Calculated properties

At the PET-MAD-S 1.6 (machine-learned potential) level, a sheet of MgCl2 (+1% biaxial strain in its plane) shows an E(ε) − E(0) of 1.224 meV per atom and an average in-plane stress (tensile positive) of 0.501 N/m.